Simulation summary

Crystal & Space group & Functional & Result \\
\hline
Lu2Pt2In & P4/mbm & DFT-r2SCAN & density 13.63 g/cm³; energy above competing phases 24 meV/atom; cohesive energy 5.66 eV/atom; states at Fermi level 0.52 per eV per atom \\
K2LiAl3F12 & R-3m & G0W0 with the Bethe-Salpeter equation (from r2SCAN) & energy of the lowest direct exciton by G0W0 and the Bethe-Salpeter equation 10.46 eV; computed binding energy of the exciton that the optical gap counts 1.71 eV \\
HIClO & P-1 & r2SCAN+D4 & volume 23 Å³/atom \\
Y4Rh4Si7 & Cmme & DFT-r2SCAN & energy of formation -1.0 eV/atom \\
Os$_2$ScO$_6$ & #12 & DFT-r2SCAN & computed band gap 0.1 eV \\
Nb$_2$La$_2$As$_2$O$_3$ & #139 & DFT-r2SCAN & net moment 0.0 μB/atom \\
CoNaF$_4$ & #14 & r2SCAN+U & largest altermagnetic splitting 0.09 eV; mean altermagnetic splitting 0.015 eV; lead of the best altermagnetic order over the best other -0.1 meV per magnetic atom \\
Cr$_2$ClF$_5$ & #5 & r2SCAN+U & volume 13 Å³/atom \\
CuPb$_2$F$_6$ & #64 & DFT-r2SCAN & energy of formation -2.3 eV/atom \\
Ta2NbAu & P42/mmc & DFT-r2SCAN & computed band gap 0.0 eV \\
strontium nitride iodide & #166 & r2SCAN+rVV10 & density 4.94 g/cm³; energy above competing phases -82 meV/atom; cohesive energy 3.88 eV/atom \\
AlGaZnTe$_4$ & #82 & DFT-HSE06 & computed least direct gap 2.49 eV \\
PbPdF8 & P-1 & DFT-r2SCAN & net moment 0.0 μB/atom \\
NaRuTeO6 & R3 & DFT-r2SCAN & energy of formation -1.1 eV/atom \\
MnCuO$_3$ & #2 & DFT-r2SCAN & energy of formation -1.5 eV/atom \\
Mg$_3$Tm & #12 & DFT-PBE & density 4.06 g/cm³; states at Fermi level 0.67 per eV per atom \\
C7Cl5F3 & Cm & r2SCAN+rVV10 & net moment 0.0 μB/atom \\
MnCoF$_6$ & #5 & r2SCAN+U & volume 12 Å³/atom \\
MgMnPt2 & I4/mmm & DFT-r2SCAN & density 12.87 g/cm³; energy above competing phases 27 meV/atom; cohesive energy 4.88 eV/atom; states at Fermi level 0.19 per eV per atom \\
MnSb2O6 & P-31m & r2SCAN with spin-orbit coupling in second variation & orbital moment of the most magnetic atom in r2SCAN -0.001 μB \\
Mn$_4$K$_2$GeS$_3$ & #38 & DFT-r2SCAN & computed least direct gap 0.81 eV \\
ZrCl2 & Pnma & HSEsol & computed least direct gap 1.05 eV; density 3.76 g/cm³; energy above competing phases 59 meV/atom \\
AlMgLiF$_6$ & #149 & DFT-r2SCAN & bulk modulus 104 GPa \\
MnOBr & #11 & r2SCAN+rVV10 & volume 18 Å³/atom \\
LiHB2O4 & P1 & r2SCAN0 & volume 7 Å³/atom \\
CuLiTe & #216 & DFT-r2SCAN & volume 19 Å³/atom \\
NH$_4$CuCl$_3$ & #16 & r2SCAN+rVV10 & largest atomic moment 0.37 μB; magnetisation 0.00 T; lead of parallel spins over the best other order -43 meV per magnetic atom \\
In$_2$NF$_3$ & #122 & DFT-HSE06 & computed band gap 1.9 eV \\
CrV$_3$Si$_8$ & #21 & DFT-r2SCAN & shear modulus 145 GPa; Young's modulus 344 GPa \\
HgCa$_2$TeO$_6$ & #2 & DFT-r2SCAN & energy of formation -2.0 eV/atom \\
VZr$_2$NaF$_{11}$ & #12 & DFT-r2SCAN & largest atomic moment 2.24 μB; magnetisation 0.00 T; lead of parallel spins over the best other order -1 meV per magnetic atom \\
cadmium metagermanate & #14 & DFT-r2SCAN & net moment 0.0 μB/atom \\